Calculated properties

| crystal | symmetry | case | lab value | functional | remark | result |
|---|---|---|---|---|---|---|
| ordered Ca₀.₅Ba₀.₅SnO₃ | P4/mmm, no. 123 | - | - | vdW-DF-C09 | doubtful | m_h* (harmonic average over directions) 1.053 m₀ |
| zirconium(IV) nitride | I4̄3d, no. 220 | - | Zr3N4 (cubic Th3P4 type, I-43d): band gap 1.6 eV (direct; spectroscopy combined with theory, soft X-ray spectroscopy) | HSE06@PBE | - | theoretical minimum direct band gap 2.866 eV |
| cubic PTO | - | started as Pmmm | - | PBE | - | theoretical band-gap energy 1.6 eV |
| Sc2GaAlO6 | Cm | - | - | PBEsol | - | Sc-site bond distance averaged over the first neighbor shell 2.068 Å |
| Ag2LiCl2Br | P3m1 | +3% biaxial strain in the (0001) plane | - | PBEsol | - | E_strain 4.051 meV per atom; average in-plane stress (σ_xx + σ_yy)/2 (tensile > 0) 1.113 GPa |
| In₂AlP₂As | P3m1, no. 156 | - | - | MACE-MPA-0 (machine-learned potential) | - | formation energy per atom -0.3 eV/atom |
| La₃Ti₂ScO₉ | P4/mmm, no. 123 | - | - | HSE06 | - | theoretical band-gap energy 0.0 eV |
| Lu₂AlAs₃ | P6̄m2, no. 187 | - | - | r2SCAN | doubtful: it includes the strain energy of another functional's geometry | formation energy per atom -1.1 eV/atom |
| Ca2ZrTiO6 | Fm-3m | - | - | HSEsol | - | theoretical band-gap energy 3.9 eV |
| TaSnTe₄ | - | two-dimensional structure | - | PBEsol | - | electron work function 4.9 eV |
| ordered TiSi₀.₅Ge₁.₅ | C222, no. 21 | -1% biaxial strain in the (001) plane | - | PBEsol | - | atomic volume 15 Å³ per atom |
| ordered Ge₀.₇₅Si₀.₂₅ | P3m1, no. 156 | -1.5% biaxial strain in the (0001) plane | - | GFN1-xTB (tight binding) | - | E_strain 5.336 meV per atom; average in-plane stress (σ_xx + σ_yy)/2 (tensile > 0) -2.459 GPa |